Task: estimate the PBEsol+DMFT result for CaCu2O3 (Pmmn).
Answer: largest lasting moment of a d shell in the paramagnet 0.783 μB and largest instantaneous moment of a d shell 0.916 μB

Q: What does PBEsol+DMFT give for a Si substitutional on Al in intermetallic Mn2CoAl (F-43m) (substitution level 1/8)?
A: The largest lasting moment of a d shell in the paramagnet is 3.225 μB and the largest instantaneous moment of a d shell is 3.464 μB.

Task: estimate the PBEsol+DMFT result for a Mn substitutional on Fe (14-fold site) in intermetallic Fe3GaAl2 (P4/mmm) (substitution level 1/12).
Answer: largest lasting moment of a d shell in the paramagnet 2.452 μB and largest instantaneous moment of a d shell 2.837 μB

Q: What does PBEsol+DMFT give for intermetallic HfNi8 (I4/mmm)?
A: The largest lasting moment of a d shell in the paramagnet is 0.194 μB, the largest instantaneous moment of a d shell is 1.027 μB and the mass enhancement of the quasiparticles is 1.829.

Q: What does PBEsol+DMFT give for a Pb substitutional on Ag in intermetallic HfCo4Ag (F-43m) (substitution level 1/4)?
A: The largest lasting moment of a d shell in the paramagnet is 0.580 μB and the largest instantaneous moment of a d shell is 1.533 μB.

Task: estimate the PBEsol+DMFT result for an Al substitutional on Zn (8-fold site) in intermetallic Sc5CoZn4 (P4/mmm) (substitution level 1/16).
Answer: largest lasting moment of a d shell in the paramagnet 0.390 μB and largest instantaneous moment of a d shell 1.501 μB

Q: What does PBEsol+DMFT give for VW2TaS8 (P3m1)?
A: The largest lasting moment of a d shell in the paramagnet is 0.564 μB and the largest instantaneous moment of a d shell is 1.842 μB.

Task: estimate the PBEsol+DMFT result for Li substituting for Co in PtCoO2 (R-3m) (1 in 7).
Answer: largest lasting moment of a d shell in the paramagnet 0.043 μB and largest instantaneous moment of a d shell 1.066 μB

Q: What does PBEsol+DMFT give for intermetallic Ru5Co4Ni (P4/m)?
A: The largest lasting moment of a d shell in the paramagnet is 0.460 μB, the largest instantaneous moment of a d shell is 1.572 μB and the mass enhancement of the quasiparticles is 1.585.

Task: estimate the PBEsol+DMFT result for the (001) surface of Co3Si (Cmcm) (10.9 Å film).
Answer: largest lasting moment of a d shell in the paramagnet 1.520 μB, largest instantaneous moment of a d shell 1.832 μB and mass enhancement of the quasiparticles 2.714

Task: estimate the PBEsol+DMFT result for a Sb substitutional on Mn in scandium manganese fluoride ScMnF5 (C2/c) (substitution level 1/4).
Answer: largest lasting moment of a d shell in the paramagnet 4.922 μB and largest instantaneous moment of a d shell 4.930 μB

Q: What does PBEsol+DMFT give for intermetallic Fe5Pt3Ni2 (P4/mmm)?
A: The largest lasting moment of a d shell in the paramagnet is 2.439 μB and the largest instantaneous moment of a d shell is 2.719 μB.

Task: estimate the PBEsol+DMFT result for wolframite-type nickel(II) molybdate (P2/c).
Answer: largest lasting moment of a d shell in the paramagnet 1.779 μB and largest instantaneous moment of a d shell 1.849 μB

Q: What does PBEsol+DMFT give for Br1 C2 Cs1 N2 Ni1 (I4/mmm)?
A: The largest lasting moment of a d shell in the paramagnet is 1.791 μB and the largest instantaneous moment of a d shell is 1.865 μB.

Task: estimate the PBEsol+DMFT result for a N substitutional on C (next to 3 Nb and 3 V) in vanadium niobium tantalum carbide V2NbTa2C5 (R-3m) (substitution level 1/20).
Answer: largest lasting moment of a d shell in the paramagnet 0.191 μB and largest instantaneous moment of a d shell 1.769 μB

Q: What does PBEsol+DMFT give for an Y substitutional on La in barium lanthanum ruthenium oxide Ba2LaRuO6 (R-3) (substitution level 1/4) (remark: not the ground state)?
A: The largest lasting moment of a d shell in the paramagnet is 2.400 μB and the largest instantaneous moment of a d shell is 2.710 μB.

Q: What does PBEsol+DMFT give for Pt4 S1 Se9 V1 (P3m1)?
A: The largest lasting moment of a d shell in the paramagnet is 1.682 μB and the largest instantaneous moment of a d shell is 2.259 μB.

Q: What does PBEsol+DMFT give for a neutral Ag vacancy defect (site 1 of 2) in chromium silver sulfide CrAg3S4 (I-42m) (cell size N_atoms = 32)?
A: The largest lasting moment of a d shell in the paramagnet is 1.160 μB and the largest instantaneous moment of a d shell is 2.201 μB.

Q: What does PBEsol+DMFT give for the rubidium ruthenium iodide Rb2RuI6 (Fm-3m)?
A: The largest lasting moment of a d shell in the paramagnet is 1.826 μB and the largest instantaneous moment of a d shell is 2.190 μB.

Q: What does PBEsol+DMFT give for Nb2SnTe6 (C2/m)?
A: The largest lasting moment of a d shell in the paramagnet is 0.163 μB, the largest instantaneous moment of a d shell is 1.756 μB and the mass enhancement of the quasiparticles is 1.100.

Task: estimate the PBEsol+DMFT result for a neutral Cs vacancy defect in cesium manganese chloride Cs2MnCl6 (Fm-3m) (cell size N_atoms = 36).
Answer: largest lasting moment of a d shell in the paramagnet 3.224 μB and largest instantaneous moment of a d shell 3.444 μB

Q: What does PBEsol+DMFT give for intermetallic MnPd3Ga2 (P4/mmm)?
A: The largest lasting moment of a d shell in the paramagnet is 3.943 μB and the largest instantaneous moment of a d shell is 4.018 μB.

Task: estimate the PBEsol+DMFT result for the barium molybdenum oxide BaMoO3 (P63/mmc).
Answer: largest lasting moment of a d shell in the paramagnet 0.473 μB and largest instantaneous moment of a d shell 1.677 μB

Q: What does PBEsol+DMFT give for a vanadium substitutional on Cd in rocksalt cadmium monosulfide (x_V = 3.7%)?
A: The largest lasting moment of a d shell in the paramagnet is 3.087 μB and the largest instantaneous moment of a d shell is 3.223 μB.